Calculated properties

formula; case; method; remark; result
bare m-HfO2(-111) surface; ordered monolayer of the alcohol C12H26O (R-OH → RO* + H*, R = dodecyl, H* on a surface anion); r²SCAN+rVV10 on rev-vdW-DF2 geometries; "this kind of calculation missed its lab check; at one density or more, protons moved, so the layer isn't quite the equation's product"; packing density with the lowest energy per molecule (out of 2.29 and 4.58) 2.29 molecules/nm²
bare TiN(100); ordered monolayer of the thiol C12H26S (R-SH → RS* + ½ H2, R = dodecyl); r²SCAN+rVV10 on rev-vdW-DF2 geometries; this kind of calculation missed its lab check; packing density with the lowest energy per molecule (out of 3.2, 3.74 and 4.48) 4.48 molecules/nm²
Cu(111) (clean surface); ordered monolayer of the carboxylic acid C13H10O2 (R-COOH → RCOO* + ½ H2, R = biphenyl-4-yl); optB88-vdW on rev-vdW-DF2 geometries; this kind of calculation missed its lab check; packing density with the lowest energy per molecule (out of 3.64, 4.55 and 5.21) 4.55 molecules/nm²
clean alpha-Al2O3 (0001); ordered monolayer of the amine C10H6F17N (R-NH2 → RNH2*, R = 1H,1H,2H,2H-perfluorodecyl); r²SCAN+rVV10 on rev-vdW-DF2 geometries; this kind of calculation missed its lab check; packing density with the lowest energy per molecule (out of 2.04, 2.56 and 3.41) 2.04 molecules/nm²
Mo(110) (clean surface); ordered monolayer of the alcohol C12H26O (R-OH → RO* + ½ H2, R = dodecyl); optB88-vdW on rev-vdW-DF2 geometries; this kind of calculation missed its lab check; packing density with the lowest energy per molecule (out of 3.58, 4.09 and 4.77) 3.58 molecules/nm²
pristine (111) face of Cu2O; ordered monolayer of the alcohol C4H10O (R-OH → RO* + H*, R = butyl, H* on a surface anion); rev-vdW-DF2; "this kind of calculation missed its lab check; a non-stoichiometric surface may be more stable; at one density or more, not every molecule is bonded to the surface; at one density or more, protons moved, so the layer isn't quite the equation's product; at one density or more, includes a rearrangement of the surface"; packing density with the lowest energy per molecule (out of 3.23 and 4.84) 3.23 molecules/nm²
W(110) (clean surface); ordered monolayer of the sulfonic acid C8H18O3S (R-SO3H → RSO3* + ½ H2, R = octyl); optB88-vdW on rev-vdW-DF2 geometries; this kind of calculation missed its lab check; packing density with the lowest energy per molecule (out of 3.54, 4.04 and 4.72) 4.72 molecules/nm²